We ran ωB97M-V/SMD//B3LYP-D4 with 12 explicit outer waters on the reaction [Hf(HPO4)(H2PO4)(OH)(H2O)3](aq) ⇌ [Hf(HPO4)2(OH)(H2O)2]⁻(aq) + H2O + H⁺(aq) (ligand, in any protonation state: phosphate) (remark: this method missed its lab check; the method's mean absolute error on like measurements is 1.6 log units) and found that its pK_a at 25 °C is 2.0 and its standard reaction Gibbs energy at 25 °C is 11.5 kJ/mol.
When a-PtAl2 (melt-quenched) is calculated with LDA on PBEsol geometries (remark: a learned potential made the glass), the N(E_F) is 0.28 states/(eV atom) and the energy above the Fm-3m crystal is 0.173 eV/atom.
When Ga on As's site near the interface of Al2O3 on In0.5Ga0.5As(110) (3.1 Å into the In0.5Ga0.5As from interface 1, the upper (110) face of In0.5Ga0.5As against Al2O3, at a site bonded to 2 Ga + 2 In) is calculated with HSE06 (remark: one site in one model), the total spin magnetic moment (q = -1) is 1 μB, the shortest bond length of the Ga atom, to Ga, charge state -1 is 2.373 angstrom, the IAO atomic charge of Ga for the defect in charge state -1 is -0.36 e and the largest atomic Hirshfeld spin population, on Ga, charge state -1 is 0.23 μB.
We ran LAK ΔSCF on r2SCAN geometries on an In atom (with a share of the trapped electrons; neighbours O at 2.11, 2.15, 2.26 and 2.31 Å; nearest metal In at 2.86 Å; 4.88 Å from the defect) at interstitial H (charge -1; as a hydroxyl; nearest metals Zn at 2.2 Å, Zn at 2.2 Å, Zn at 2.6 Å, In at 2.7 Å and In at 2.9 Å) in amorphous oxide of In and Zn in the atomic ratio 1:2 (remark: not checked against measurements; a learned potential made the glass; it may ionize in a larger cell; metals trap two of the electrons, and in HSE06 such forms are almost never as stable as charge +1; without the cell's charged background, about 0.2 eV higher per unit of positive charge) and found that its In 3d core-level shift (CLS) from the mean In binding energy in the pristine film is -0.65 eV.
When a C atom (bonded to H and 2 C, and to Si of the surface) of intact adsorbed pyridine on bare silicon (111) in the adatom and rest-atom (2×2) reconstruction (coverage 0.65 per nm²) is calculated with HSE06 ΔSCF on r2SCAN+rVV10 geometries (remark: not checked against measurements; the real surface's full reconstruction is left out), the core-level C 1s binding-energy shift (relative to C bonded to H and 2 C in gaseous pyridine, 1.39 and 1.39 Å from its heavy neighbours) is -1.96 eV.
When the reaction Si-Si + H2 → Si-H + H-Si of one molecule with one Si-Si bond in SiOₓ glass (x = 1.75, simulated as Si40O70) (at one 2.35 Å bond picked as typical, with the attacked Si bonded to 3 O and 1 Si, and the leaving Si to 3 O and 1 Si at angles of 105°, 112° and 116° to the bond, at the transition state) is calculated with r2SCAN+rVV10 (remark: the glass is a bond-switching model; other bonds change too), the magnitude of the imaginary frequency with all other glass atoms fixed is 1173 cm⁻¹, the distance between the attacked and leaving Si atoms is 2.63 angstrom, the internuclear distance r between the target silicon and the molecule's hydrogen atom that attacks it is 1.76 angstrom, the distance between the molecule's attacking and transferred hydrogen atoms is 1.19 angstrom and the interatomic distance between the departing Si and the migrating H is 1.64 angstrom.
We ran r²SCAN on the 14 O atoms (those within 4 Å of the defect) at an O vacancy holding one H (charge -1; as H on metal; the missing O was bonded to 2 Ga and 1 Zn; nearest metals Ga at 1.4 Å, Ga at 2.1 Å, Zn at 2.6 Å, Ga at 2.9 Å and Ga at 3.1 Å) in amorphous In-Ga-Zn-O (In:Ga:Zn = 1:2:1) (remark: not checked against measurements; a learned potential made the glass; it may ionize in a larger cell; metals trap two of the electrons, and in HSE06 such forms are almost never as stable as charge +1; without the cell's charged background, about 0.2 eV higher per unit of positive charge) and found that its mean O 1s binding energy shift in the initial-state approximation, relative to the same atoms without the defect is -0.19 eV.
We ran r2SCAN+rVV10 on a bilayer of H-MoSTe (Te-Mo-S from the bottom) on MoSe2 sliding from AbA BcB to AbA CaC stacking (sites lettered from the bottom, anions in capitals, strained to a common lattice) (remark: not checked against measurements) and found that its interlayer binding energy for AbA CaC stacking is 21.75 meV/Å^2, its E_barrier for sliding from AbA CaC is 17.32 meV per unit cell, its sliding energy barrier per unit area from AbA CaC stacking is 1.808 meV/Å^2, its interlayer sliding barrier, starting from the AbA BcB stacking is 10.61 meV per unit cell and its peak interlayer shear stress on sliding from AbA CaC stacking is 448 MPa.
When Sb replacing Ga (Sb_Ga) in zincblende gallium monoarsenide (net spin 0 μB at charge +2 and 1 μB at charge +1) is calculated with HSE06 + one-dimensional multiphonon theory (remark: from an extrapolated curve; other routes probably dominate; such values missed their lab check badly, and real capture can be far faster), the direct NMP electron capture cross section, 300 K, charge state +2 is 2.5e-16 cm², the direct NMP electron capture cross section, 150 K, charge state +2 is 1.8e-17 cm², the direct NMP electron capture cross section, 450 K, charge state +2 is 1.1e-15 cm², the electron capture coefficient C_n at 300 K by direct multiphonon capture, initial charge state +2 is 1.2e-08 cm³/s and the thermal activation energy of σ_n near 300 K, electron capture at q = +2 is 0.10 eV.
We ran r²SCAN on the (100) surface of BN (F-43m) (18.0 Å slab, with a stepped cut in a cell of 5.11 × 5.11 Å, for the N atom 0.05 Å below the outermost atom) (remark: may depend on the slab's thickness) and found that its partial charge from Bader analysis is -2.24 e and its minimum N-B distance is 1.445 angstrom.
We ran r2SCAN with HSE06 band edges on Sr replacing Al (Sr_Al) in YAl3N4 (Cm) (an ordered alloy, on the 2a site with 4 N neighbours at a mean 1.96 Å) (remark: a lower state may be missing; a further charge may be stable; this method missed its lab check) and found that its most positive stable charge is 0.00 e and its lowest stable net charge is -1 e.
When the etch step (*CH2)SiF3 + HF(g) → *CH3 + SiF4(g) (HF breaking the last Si-C back bond) on α-cristobalite SiO2(101) at a single-silanol coverage of 4.9 groups/nm² (1.63 nm² cell) is calculated with r2SCAN+rVV10, the Si-F distance at the transition state (a bond that the reaction forms) is 1.85 Å, the C-H distance at the transition state (a bond that the reaction forms) is 1.30 Å, the scissile F–H bond length in the transition structure is 1.25 angstrom, the scissile Si–C bond length in the transition structure is 2.00 angstrom and the lower bound on the imaginary frequency of the transition state is 726 cm⁻¹.
When thermal ALD of CuAl on Al/Cu-terminated η2-CuAl(001) (axes b < c < a) from [Cu(Me-amd)]2, then Al(N(CH3)2)3, then H2 (doses: 10 Pa for 2 s then 100 Pa for 10 s then 100 Pa for 10 s, with 5 s purges, Me-amd: N,N'-dimethylacetamidinate) is calculated with a mean-field microkinetic model on r2SCAN+rVV10//rev-vdW-DF2 (worse than guessing on published processes) (remark: this model missed its lab check; growth from the precursor alone may be false; the precursor already loosens a ligand as it lands; the model has no sink for the precursor's carbon, so any that stays limits growth; unlimited, CVD-like growth from an endless supply of gas, off the film's composition, with solid C favoured; the amount may depend on the film's assumed reach; the co-reactant alone keeps depositing its own metal), the net Al atom uptake per ALD cycle at 400 °C is 92000 atoms/nm² and the net Cu atom uptake per ALD cycle at 400 °C is 76 atoms/nm².
We ran r2SCAN-D4//ωB97X-D3(BJ) on the pre-reaction complex of the gas-phase silylation ScBr3 + Si2Cl6 → Sc(SiCl3)Br2 + SiBrCl3 (singlet) (remark: not checked against measurements) and found that its enthalpy minus the summed enthalpies of the isolated reactants, all at 298 K is -52.2 kJ/mol.
When an O atom (in C3H8AlO2; bonded to C and Al, and to Hf of the surface) of the adsorbed product of the step O-AlMe(OiPr)* + H2O → O-Al(OH)(OiPr)* + CH4 (earlier: AlMe2(OiPr) monomer binds at O-H and loses Me as CH4) on (-111)-oriented monoclinic HfO2 after surface hydroxylation (2.3 × 10¹⁴ terminal and 2.3 × 10¹⁴ bridging OH groups/cm²) (coverage 0.76 per nm²) is calculated with PBEsol ΔSCF on r2SCAN+rVV10 geometries (remark: its lab check passed, but had no case like this; the product may have lower forms), the O 1s binding energy (referenced to the vacuum level of the adsorbate-free surface, calibrated to one measured line) is 536.85 eV and the E_B(O 1s) − E_B(substrate O 1s) is 1.50 eV.
We ran ωB97M-V//ωB97X-D3(BJ) on gaseous TeMe(NEt2) (name: (diethylamido)(methyl)tellurium) and found that its Te(5p) character of the hole left by vertical ionisation is 93 % and its rms radius of the hole orbital for vertical ionization is 1.7 angstrom.
We ran rev-vdW-DF2//r2SCAN+rVV10 on the reaction Mn(OH)2* → Mn vacancy + Mn(OH)2(g) at a top Mn atom (originally bonded to 5 Cl) on (10-14) facet of MnCl2 (1.58 nm² cell) (remark: not checked against measurements) and found that its E_des of the etch product is 3.07 eV.
We ran RPBE at r2SCAN's lattice on N on P's site next to O on P's site in zinc-blende InP (F-43m) (charge -1, C1 but nearly Cs symmetry) and found that its mean O–In distance over 3 neighbors of the defect O atom in a 64-site cell with one k-point is 2.234 angstrom and its mean N–In distance over 3 neighbors of the defect N atom in a 64-site cell with one k-point is 2.228 angstrom.
When a wurtzite-type Zn0.67Mg0.33O(0001) capacitor with Rh-terminated RhAl(001) electrodes at zero bias (8 cation planes thick, ordered alloy with zigzag chains of the rarer cation, CsCl-type RhAl strained to fit the film, abrupt single-domain model) is calculated with PBEsol with a finer k-mesh on r2SCAN+rVV10 geometries (remark: the same calculation in r2SCAN+rVV10 missed its lab check; the electrode is strained by up to 5.8%; a band edge may be pinned at the Fermi level; includes any change in the interface's bonding), the change in the interfacial barrier E_C − E_F on ferroelectric switching (P away from minus toward the electrode) is -0.28 eV.
We ran rev-vdW-DF2 on r2SCAN+rVV10 geometries on the reaction Ta-N + NH3 → Ta-NH2 + H-N of one molecule with one Ta-N bond in a-Ta3N5 (lowest found in a search over such bonds) (remark: barely checked against measurements; a learned potential made the glass; probably about 0.2 eV too low, to judge by coupled cluster on molecules; the search is unsure in glasses with a metal; the molecule may have easier ways to react; the attacked bond doesn't fully break) and found that its relative TS energy ΔE_TS (w.r.t. the gas-phase reactant and guest-free glass) is 0.54 eV.
We ran HSE06 on the Mg-Mn pair (Mg_Ga–Mn_Ga) in hexagonal gallium mononitride (charge +1, spin 1, about Cs symmetry, nucleus: Ga with 4 N at 1.92 to 2.04 Å, 3.2 Å from the atom with the most spin, mean of 2 alike) (remark: the isotropic part lacks core polarization) and found that its ⁶⁹Ga isotropic hyperfine coupling is 26.1 MHz and its ⁶⁹Ga anisotropic hyperfine parameter b (A∥ = a + 2b) is 1.83 MHz.
When H interstitial in amorphous In-Al-O (In:Al = 2:1) is calculated with HSE06 (relaxed in HSE06) (remark: a learned potential made the glass; not checked against measurements), the site-to-site spread (SD) of the lowest single-hop O–O proton transfer barrier, q = +1 is 0.21 eV.
When gaseous SiFI (name: fluoroiodosilylene) is calculated with binary-encounter-Bethe (BEB) theory on Hartree-Fock orbitals with an ωB97M-V threshold (remark: this method missed its lab check), the total electron ionization (EI) cross-section maximum is 9.08 Å².
When an O atom (bonded to 2 Ga and 1 Zn at 1.83 to 1.99 Å) (the lower in coupling of 2 such) in amorphous In-Ga-Zn-O (In:Ga:Zn = 1:4:1) (defect-free, quenched sample 7) is calculated with r²SCAN (remark: such values missed their lab check; a learned potential made the glass), the C_Q(¹⁷O) is 5.22 MHz and the asymmetry parameter of the nuclear quadrupole interaction is 0.59.